{"formula": "substrate-free HfO2 film 6 cation layers thick, cut parallel to the (001) plane of the antipolar Pbca crystal", "case": "bare slab with 2 Al replacing Hf in the second cation layer and 1 oxygen vacancy per 52 Å² in-plane cell, indices in the 10.0 × 5.2 × 5.0 Å basis", "xc": "r2SCAN on r2SCAN+rVV10 geometries", "remark": "not checked against measurements; includes a move of the O vacancy to the surface", "energy to dissolve Al from α-alumina, with the displaced host cations forming monoclinic HfO2 [eV per Al]": 0.410, "vacuum-level offset of the doped film minus that of the undoped film (dopant-side face relative to the opposite face) [eV]": 1.09}
{"formula": "vacuum-separated ZrO2 (010) slab containing 6 cation planes and constructed from the non-centrosymmetric orthorhombic structure (space group Pca2_1)", "case": "2×1 surface cell, polar axis c, bare, 2 Al on the Zr sublattice and 1 O vacancy per 54 Å² cell, defects in the middle layers", "xc": "one-shot HSE06 on r2SCAN+rVV10 orbitals and geometries", "remark": "not checked against measurements; the doped film is only metastable; includes a rearrangement of a face", "energy to dissolve Al from α-alumina, with the displaced host cations forming monoclinic ZrO2 [eV per Al]": 0.605}